DFT results

crystal; symmetry; case; functional; remark; result
α-La2W2O9; -; Bi replacing W (5-fold site), 1-in-4 replacement; r2SCAN+D3(BJ); -; calculated E_LUMO − E_HOMO 0.788 eV
Ga5AlSb6; Pmm2, no. 25; Pb replacing Al, 1-in-4 replacement; r2SCAN-L; -; calculated E_LUMO − E_HOMO 0.000 eV
ordered Hg0.25Zn0.75Se0.75Te0.25; P3m1, no. 156; Bi replacing Te, 1-in-4 replacement; DFT (PBEsol); doubtful: the moment doesn't fit the electron count, so bands are partly filled on this k-mesh; calculated E_LUMO − E_HOMO 0.000 eV
Sn2GeS2Se4; P3m1, no. 156; neutral interstitial H atom, periodic cell with 36 atoms; optB86b-vdW; -; calculated E_LUMO − E_HOMO 0.000 eV
SnSiGe2; P-4m2; neutral Ge-on-Si antisite, 32-atom cell; SCAN+rVV10; -; calculated E_LUMO − E_HOMO 0.079 eV
β-InSe; -; Si replacing In, 1-in-16 replacement; HSE06+D3(BJ); -; calculated E_LUMO − E_HOMO 0.000 eV
TiSnS4; P222_1, no. 17; Sb replacing Sn, 1-in-4 replacement; DFT (PBEsol); -; calculated E_LUMO − E_HOMO 0.000 eV
RbPt2Se3; R-3m; neutral Pt vacancy (4-fold site), 24-atom cell; DFT (PBEsol); -; calculated E_LUMO − E_HOMO 0.000 eV
ZrS2; -; vanadium replacing Zr in a sheet, 25% V substitution; WC; -; calculated E_LUMO − E_HOMO 0.000 eV
B3P2As; Pmm2, no. 25; neutral B vacancy (site 3 of 4), periodic cell with 24 atoms; MS0; -; calculated E_LUMO − E_HOMO 0.000 eV
Mg7PdC4; Fd-3m; far pair; DFT (PBEsol); -; "calculated E_LUMO − E_HOMO 0.000 eV; calculated largest energy gap near the Fermi level 0.458 eV"
Ca3MgO4; Pmmm; N substituting for O (site 2 of 3), 1 in 16; HSE06 hybrid DFT; -; "calculated E_LUMO − E_HOMO 2.364 eV; total spin magnetic moment of the cell 1 μB; largest single-site spin moment (m_max) 0.802 μB"
Ga4Al4N7P; Pm; Ge substituting for Al (site 1 of 4), 1 in 8; DFT (PBEsol); -; calculated E_LUMO − E_HOMO 0.000 eV
Si3Ge2Sn; Pm, no. 6; neutral Sn vacancy (next to 1 Ge and 3 Si), periodic cell with 24 atoms; r2SCAN meta-GGA; -; calculated E_LUMO − E_HOMO 0.000 eV
layered Li2Ti3O7; -; In replacing Ti (site 3 of 3), 1-in-12 replacement; DD-r2SCANH; -; "calculated E_LUMO − E_HOMO 3.165 eV; total spin magnetic moment of the cell 1 μB; largest single-site spin moment (m_max) 0.806 μB"
1T-HfSe2; -; Ga replacing Hf, 25% Ga substitution; DFT-LDA; -; calculated E_LUMO − E_HOMO 0.000 eV